Simulation summary

Compound & Space group & Method & ⟨d⟩ from the Y site to its 8 NNs [angstrom] \\
\hline
YTaO4 & P21/c & PBE & 2.435 \\